DFT results

| Compound | Symmetry | Functional | DOS within ~0.4 eV of E_F [states/eV per atom] | Spin polarization near the Fermi level [%] | Maximum atom-resolved spin moment [μB] |
|---|---|---|---|---|---|
| TaTi2RuO8 | Pmmm | PBEsol | 0.407 | -32.88 | 0.896 |